Formula	Space group	Case	Method	Remark	Result	observed
TiNbWAl	P4mm	pressurized to 7.5 GPa	hybrid DFT (HSE06)	-	mean atomic volume 15.7 Å^3/atom	-
Zr3SeTe5	P3m1	+1.6% biaxial strain in the (0001) plane	HSE06+D3(BJ)	-	theoretical band gap E_g 0.00 eV	-
nickel(II) telluride	R-3m	-	PBEsol+DMFT	-	largest persistent d-electron local moment in the paramagnet 0.086 μ_B; largest unscreened (instantaneous) d-shell local moment 1.009 μ_B; quasiparticle mass enhancement 1/Z 1.327	-
zinc-blende cadmium telluride	-	applied [001]–[110] shear of +1.12%	SCAN	-	theoretical minimum vertical band gap 0.941 eV	unstrained CdTe (zinc blende, F-43m): band gap = 1.5 eV
BaZn2MgSi2O8	P-3	-	CAM-B3LYP	-	elastic modulus C33 196.0 GPa; elastic modulus C44 59.94 GPa; Poisson's ratio from the Hill-averaged bulk and shear moduli 0.269; aggregate compressional wave velocity V_P 6.690 km/s; polycrystalline transverse sound velocity 3.764 km/s; elastic-constant Debye temperature T_D 549.5 K	-
EuLaZn3In	P3m1	-	hybrid DFT (HSE06)	-	elastic modulus C13 24.64 GPa; elastic modulus C33 50.22 GPa; elastic modulus C44 17.15 GPa; maximum local spin moment 7.044 μ_B; Poisson's ratio from the Hill-averaged bulk and shear moduli 0.261; aggregate compressional wave velocity V_P 3.342 km/s	-
CsPbO6I	P312	-	DFT (PBEsol)	-	E_f -0.88 eV/atom	-
TiVMoRu	F-43m	-	DFT (LDA)	-	theoretical band gap E_g 0.00 eV	-
La2Rh4Zn5In	Cmmm	-	HSEsol	-	density of states within about 0.4 eV of the Fermi energy 0.395 states/eV per atom	-
ordered WS1.5Te0.5	Imm2	-	HISS	-	theoretical band gap E_g 0.63 eV	-
perovskite KMgF3	Pm-3m	+2.25% shear strain between [001] and [110]	PET-MAD-S 1.6 (machine-learned potential)	-	strain energy 1.013 meV atom⁻¹; τ 1.145 GPa	-
Zn2PN3	Cmc21	biaxially strained by -2% in the (010) plane	DFT (PBEsol)	-	lowest optical-branch frequency at the BZ center (negative for an imaginary mode) 126.4 cm⁻¹; mean clamped-ion dielectric constant 5.428; directionally averaged long-wavelength refractive index 2.330	-
ordered W0.25Mo0.75Te2	Imm2	biaxially strained by -1.5% in the (010) plane	GW (G0W0@r²SCAN)	-	theoretical band gap E_g 1.03 eV	-
CuZn3Te4	P-43m	biaxially strained by -2% in the (110) plane	DFT (r2SCAN)	-	density of states within about 0.2 eV of the Fermi energy 0.476 states/eV per atom; strain energy 5.878 meV atom⁻¹; avg. in-plane stress (+ = tension) -1.762 GPa	-
Rb2PtSe2	Immm	+3.6% equibiaxial strain in (100), other strain components zero	DFT (PBEsol)	without LO-TO splitting	highest optical phonon frequency at Γ 212 cm⁻¹	-
PbZn4SeTe4	I4/mmm	-	hybrid DFT (HSE06)	-	mean atomic volume 24.9 Å^3/atom	-
gold difluoride	Cmce	uniaxial strain ∥ [001]: -2%	HSE06+D3(BJ)	-	density of states within about 0.2 eV of the Fermi energy 0.284 states/eV per atom; strain energy 0.388 meV atom⁻¹; applied uniaxial stress (σ > 0 for tension) -0.366 GPa	-
Mn4Co4BiSb3	P-43m	-	DFT (r2SCAN)	doubtful	density of states within about 0.4 eV of the Fermi energy 0.608 states/eV per atom; near-E_F spin polarization 55.99 %; modulus of rigidity (Hill average) 57.34 GPa; Young's modulus E in the Hill approximation 143.5 GPa; elastic modulus C11 172.6 GPa; elastic modulus C12 57.69 GPa	-
TiNbVW	F-43m	biaxially strained by -0.75% in the (001) plane	DFT (PBEsol)	-	lowest optical-branch frequency at the BZ center (negative for an imaginary mode) 163.7 cm⁻¹	-
NiCuAl2	R3m	-	hybrid DFT (HSE06)	-	lowest optical-branch frequency at the BZ center (negative for an imaginary mode) 93.21 cm⁻¹	-
In3Pt2	C2/m	-	DFT (r2SCAN)	-	lattice parameter a 7.921 Å; lattice constant b 4.568 Å; lattice constant c 5.561 Å; volumetric mass density 12.12 g/cm^3; ⟨d_NN⟩ 2.730 Å; mean Pt–neighbor distance (7 nearest neighbors) 2.798 Å	-
Cd2Hg2SeS2Te	Pm	+2% strain along [010], no Poisson relaxation	DFT (PBEsol)	without LO-TO splitting	highest optical phonon frequency at Γ 254 cm⁻¹	-
BaVNiAs2	I-4m2	-	DFT (PBEsol)	-	elastic modulus C13 54.07 GPa; elastic modulus C33 93.61 GPa; elastic modulus C44 40.32 GPa; maximum local spin moment 1.059 μ_B; Poisson's ratio from the Hill-averaged bulk and shear moduli 0.277; aggregate compressional wave velocity V_P 4.372 km/s	-
Ag2In2SeSTe2	P1	-	DFT (PBEsol)	doubtful: the gap is so narrow that the bands may be crossed or inverted	theoretical minimum vertical band gap 0.060 eV	-